First-principles data

PBE gives ordered Ga₀.₈Al₀.₂As in Cm, no. 8 (keeping the Ga₄AlP₅ lattice) an average nearest-neighbor distance of 2.383 Å and a ⟨d_NN⟩ (As site, 4-fold coordination) of 2.384 Å. PBEsol predicts that Ru₄LaGdSi₄ in Cmmm, no. 65 has a DOS within ~0.2 eV of E_F of 0.525 states/eV per atom, a spin polarisation of the electronic states near the Fermi level of -4.05 % and a largest atomic spin magnetic moment of 6.807 Bohr magnetons. PBE+D3(BJ) predicts that VSnSe4 in P-3m1 (-1% uniaxial strain along [11-20]) has a DOS within ~0.4 eV of E_F of 0.479 states/eV per atom, a spin polarisation of the electronic states near the Fermi level of 68.37 %, a largest atomic spin magnetic moment of 1.318 Bohr magnetons, an energy relative to the unstrained structure of 0.530 meV atom⁻¹ and a σ (uniaxial, tension positive) of -0.832 GPa. rev-vdW-DF2 predicts that WMoSe3Te in P3m1 (remark: without LO-TO splitting) has a top zone-centre optical mode of 337 cm-1.